When rhombohedral BaSrLa2CoTe2O12 (No. 146) is calculated with B3PW91, the total magnetic moment per atom is 0.2 μB per atom.

When the (100) face of tetragonal Cs2CuMnCl6 (No. 139) (3.6-Å-thick slab) is calculated with hybrid DFT (HSE06), the total magnetic moment per atom is 0.4 μB per atom.

We ran BEEF-vdW on a film, in (001) orientation, of MnNi2 (slab thickness ca. 11 Å, Miller indices {100} referred to the underlying cubic lattice) and found that its total magnetic moment per atom is 1.5 μB per atom.

We ran hybrid DFT (HSE06) on the (100) face of monoclinic PtNi6Zn2 (No. 12) (15.1-Å-thick slab) and found that its total magnetic moment per atom is 0.6 μB per atom.

We ran hybrid DFT (HSE06) on orthorhombic Er4Co4BC3 (No. 69) and found that its total magnetic moment per atom is 1.5 μB per atom.

When the (110) face of tetragonal Co4Pt (No. 87) (12.0-Å-thick slab) is calculated with hybrid DFT (HSE06), the total magnetic moment per atom is 1.8 μB per atom.

When the (11-20) face of trigonal AgMnSe2 (No. 164) (5.6-Å-thick slab) is calculated with hybrid DFT (HSE06), the total magnetic moment per atom is 1.0 μB per atom.

We ran HISS on the (100) face of tetragonal dicobalt boride (No. 140) (4.9-Å-thick slab) and found that its total magnetic moment per atom is 1.0 μB per atom.

When Sr3EuMg4Bi8 (Amm2) is calculated with HSEsol, the total magnetic moment per atom is 0.4 μB per atom.

We ran mBEEF on triclinic Lu5ScIrO12 (No. 1) and found that its total magnetic moment per atom is 0.2 μB per atom.

We ran DFT-PBEsol on orthorhombic NdCoGe2 (No. 63) and found that its total magnetic moment per atom is 0.8 μB per atom.

When a film, in (010) orientation, of CrRh2 (thickness ≈ 14 Å, indexed as {10-10} in the underlying hexagonal cell, Co substituted for the outermost Rh) is calculated with DFT-PBEsol (remark: doubtful), the total magnetic moment per atom is 0.2 μB per atom.

We ran DFT-PBEsol on the (101) face of tetragonal Fe4Pt5Ni (No. 123) (10.6-Å-thick slab) and found that its total magnetic moment per atom is 1.5 μB per atom.

When the (010) face of monoclinic FeAuSb4 (No. 14) (12.8-Å-thick slab) is calculated with HSE12, the total magnetic moment per atom is 0.3 μB per atom.

When the (001) face of orthorhombic bismuth ferrite (8.1-Å-thick slab) is calculated with DFT-PBEsol (remark: not the ground state), the total magnetic moment per atom is 0.8 μB per atom.

We ran rVV10+SOC on a two-dimensional crystal of orthorhombic neptunium triiodide (No. 63) (2-layer stack) and found that its total magnetic moment per atom is 0.9 μB per atom.

We ran hybrid DFT (HSE06) on the (101) surface of Ta5Fe (P4/mmm) (6.0 Å film) and found that its total magnetic moment per atom is 0.3 μB per atom.

When the (10-11) face of rhombohedral Ta2Nb5Co6 (No. 166) (4.2-Å-thick slab) is calculated with DFT (r2SCAN), the total magnetic moment per atom is 0.5 μB per atom.

When the (001) face of monoclinic copper(II) hexafluorozirconate (No. 12) (8.3-Å-thick slab) is calculated with DFT (r2SCAN), the total magnetic moment per atom is 0.1 μB per atom.

We ran DFT (LDA) on the (001) surface of FeCo4Ni7 (P-1) (18.0 Å film) and found that its total magnetic moment per atom is 1.1 μB per atom.

When the (110) surface of Pd3Ni2 (C2/c) (8.2 Å film) is calculated with DFT (r2SCAN), the total magnetic moment per atom is 0.6 μB per atom.

When a film, in (11-20) orientation, of RbCrVCl6 (thickness ~9 Å, I replacing the outermost Cl atoms) is calculated with hybrid DFT (HSE06), the total magnetic moment per atom is 0.7 μB per atom.

We ran vdW-DF-C09 on a film, in (001) orientation, of Ru2Co3 (~13 Å slab cut parallel to {110} of the cubic parent structure, with Ir occupying the outermost Ru sites) and found that its total magnetic moment per atom is 0.9 μB per atom.

When a sheet of PuBr3 (Cmcm) (1 layer) is calculated with LDA+U, the total magnetic moment per atom is 1.2 μB per atom.

When the (001) face of tetragonal GdRu4Sn6 (No. 121) (9.8-Å-thick slab) is calculated with DFT (r2SCAN), the total magnetic moment per atom is 0.7 μB per atom.

When the (10-10) face of trigonal Fe7GaAl4 (No. 164) (3.5-Å-thick slab) is calculated with mBEEF, the total magnetic moment per atom is 1.5 μB per atom.

We ran DFT-PBEsol on a film, in (100) orientation, of Mn2ZrGe2 (thickness ≈ 8 Å, indices referred to the ordered cell) and found that its total magnetic moment per atom is 0.8 μB per atom.

We ran DFT (r2SCAN) on tetragonal SmNi4Sn2 (No. 140) and found that its total magnetic moment per atom is 0.8 μB per atom.

We ran DFT-PBEsol on cubic TaMnCo2 (No. 225) and found that its total magnetic moment per atom is 1.4 μB per atom.

We ran DFT-PBEsol on tetragonal Ru2Ni7PtPd2 (No. 107) and found that its total magnetic moment per atom is 0.2 μB per atom.

When the (010) surface of NiV2O6 (Amm2) (10.7 Å film) is calculated with hybrid DFT (HSE06), the total magnetic moment per atom is 0.2 μB per atom.

We ran DFT (r2SCAN) on a film, in (10-10) orientation, of Ca2Pd4InSn (thickness ~8 Å, Eu replacing the outermost Ca atoms) and found that its total magnetic moment per atom is 0.9 μB per atom.